First-principles data

1. gas-phase reaction Al(CH3CH(CH2)CH3)Cl2 → AlCl2 + CH3CH(CH2)CH3: a collision-limit estimate on CCSD(T)//PBE0-D3(BJ) with Lindemann falloff (remark: not checked against measurements) log k upper limit (base 10, k in s⁻¹) at 300 °C and 100 Pa N2 -11.0
2. B-doped wurtzite Al0.67Sc0.33N with B on 8.33% of cation sites, (0001) film, in-plane biaxial strain +2%, a single quasi-random Al28Sc16B4N48 configuration: r2SCAN+rVV10 (remark: not checked against measurements) unit-cell dimension a 3.310 Å, c lattice parameter 4.788 Å
3. reaction of SiHCl3 with CH3OH to form SiHCl2OCH3 and HCl in the gas phase: CCSD(T)//ωB97X-D3(BJ) (remark: the same calculation in ωB97M-V missed its lab check on activation energies) activation enthalpy ΔH‡ at 298 K for the singlet pathway from isolated reactants 52.8 kJ mol⁻¹
4. bare NiAl(110), Sn atom (bonded to Ni of the surface) of intact adsorbed SnCl4, coverage 1.08 per nm²: r2SCAN ΔSCF on r2SCAN+rVV10 geometries (remark: not checked against measurements; partly dissociated, with a bond stretched by over 18%; at best metastable, as a reacted form is lower) XPS chemical shift of Sn 3d5/2 vs. Sn bonded to 4 Cl in SnCl4(g) (adsorbate-free surface work function added) -4.51 eV, initial-state Sn 3d5/2 binding energy shift (vs. Sn bound to 4 Cl in gaseous SnCl4, work function of the adsorbate-free surface added) -1.80 eV, core-hole screening part of ΔE_B(Sn 3d5/2) relative to Sn coordinated by 4 Cl in SnCl4(g), with the adsorbate-free work function Φ added -2.71 eV
5. amorphous Al2O3 with 7.2 OH per nm², MoO2Br2 adsorbed on a full inhibitor layer of aniline (bound by aniline + OH* → C6H6N* + H2O; 4.5 per nm²), 1.11 nm² cell, gas at 10 Pa: transition-state theory on optB88-vdW//r2SCAN+rVV10 (remark: not checked against measurements; one patch of a glass that a learned potential made; the slab has a lower form; with estimated vibrations) common logarithm of the fraction of sites occupied by the intact molecule at equilibrium at 400 °C, disregarding reactions -10.9
6. GaN, defect pair of a H interstitial defect and a substitutional Li impurity at the Ga site (H_i–Li_Ga), charge -1, C3v symmetry, local vibrational mode: the highest of 6, mainly a stretch of N-H: PBEsol at r2SCAN's lattice harmonic wavenumber ν̃ 3430 1/cm
7. wurtzite CdSe [P63mc], interstitial N: r2SCAN+rVV10 with HSE06 band edges (remark: a lower state may be missing; a charge may not be stable) lowest value of q among the stable charge states -1 e
8. the reaction Ti(NH)Br4* → Ti(HBr)NBr3* on N/Ti-terminated TiN(100): RPBE//rev-vdW-DF2 (remark: this method puts whole depositions too far uphill) ΔE_r (each adsorbed species calculated separately) 1.32 eV
9. scandium and hydrogen co-doped monoclinic HfO2 (P21/c) with cation-site and anion-site dopant fractions of 3.12% and 1.56% respectively, fully relaxed Hf31ScO63H supercell, one special quasi-random structure: HSE mean static relative permittivity at constant strain 16.8, smallest principal component of the clamped static dielectric tensor 14.2, intermediate principal static κ at fixed strain 17.3, highest principal static relative permittivity at constant strain 18.8
10. fluorinated wurtzite ZnO(10-10), with 11.9 F per nm², surface Zn atom (bonded to 3 O and F, and to O of the adsorbate; 2.5 Å below the adsorbate-free surface's top heavy atom) beside reacted HCOOH (split into CHO2 (on Zn) and H (on O)), coverage 0.75 per nm²: r2SCAN on r2SCAN+rVV10 geometries (remark: the surface is metastable, as it has a lower form; other products may be lower) ground-state QTAIM charge of Zn 1.36 e, QTAIM charge of Zn in the presence of the core hole, including the hole's charge 1.95 e
11. surface reaction SiHBr2(a) → SiBr2(a) + H(a) on the Si termination of TiSi(210) (unit cell axes b < c < a): harmonic transition-state theory on rev-vdW-DF2 (remark: this method missed its lab check on barriers) log10 of the forward rate coefficient in s⁻¹ at 200 °C 7.3, log10 of the forward rate coefficient in s⁻¹ at 300 °C 8.3, log10 of the forward rate coefficient in s⁻¹ at 400 °C 9.1, log10 of the reverse rate constant in s⁻¹ at 300 °C, per site at unit coverages 8.6
12. WC [#187], freestanding 4.97-nm-thick (0001)-oriented thin film, 35 atomic layers, symmetric W termination: RPBE on rescaled r2SCAN geometries (remark: this method missed its lab check on elements' work functions) electron work function 4.86 eV